DFT results

Q: What does r²SCAN give for Ca3Cu4Si4 (space group Immm)?
A: The field gradient Vzz (Cu) is -2.34 ×10²¹ V/m², the field gradient's asymmetry (Cu) is 0.55, the quadrupole coupling size (Cu) is 12.4 MHz and the highest NQR line (Cu) is 6.52 MHz.

Q: What does r²SCAN+rVV10 give for KRuBr6 (space group F-43m)?
A: The field gradient Vzz (K) is 0.008 ×10²¹ V/m², the field gradient's asymmetry (K) is 0.00, the quadrupole coupling size (K) is 0.012 MHz, the highest NQR line (K) is 0.006 MHz, the field gradient Vzz (Ru) is 0.014 ×10²¹ V/m² and the field gradient's asymmetry (Ru) is 0.00.

Q: What does r²SCAN+rVV10 give for InGa2Sb3 (space group Cc)?
A: The field gradient Vzz (In) is 0.80 ×10²¹ V/m², the field gradient's asymmetry (In) is 0.79, the quadrupole coupling size (In) is 15.0 MHz and the highest NQR line (In) is 2.37 MHz.

Task: estimate the r²SCAN result for LaPd2Ag (space group Pmmn).
Answer: field gradient Vzz (La) -7.25 ×10²¹ V/m², field gradient's asymmetry (La) 0.04, quadrupole coupling size (La) 36.1 MHz, highest NQR line (La) 7.73 MHz, field gradient Vzz (Pd) 7.27 ×10²¹ V/m² and field gradient's asymmetry (Pd) 0.35

Task: estimate the r²SCAN result for CaCo4Sb12 (space group Im-3).
Answer: field gradient Vzz (Ca) 0.00 ×10²¹ V/m², field gradient Vzz (Co) -0.76 ×10²¹ V/m², field gradient's asymmetry (Co) 0.00, quadrupole coupling size (Co) 7.71 MHz, highest NQR line (Co) 1.65 MHz and field gradient Vzz (Sb) -14.9 ×10²¹ V/m²

Q: What does r²SCAN+U give for Zn2Fe(PO4)2·4H2O (space group P21/c)?
A: The field gradient Vzz (P) is 2.22 ×10²¹ V/m² and the field gradient's asymmetry (P) is 0.39.

Task: estimate the r²SCAN result for Sr4Ag2Au5 (space group P2/m).
Answer: field gradient Vzz (Ag) 10.8 ×10²¹ V/m² and field gradient's asymmetry (Ag) 0.28

Q: What does r²SCAN give for TaNb4Rh5 (space group P4/mmm)?
A: The field gradient Vzz (Ta) is -0.60 ×10²¹ V/m², the field gradient's asymmetry (Ta) is 0.00, the quadrupole coupling size (Ta) is 46.3 MHz and the highest NQR line (Ta) is 9.92 MHz.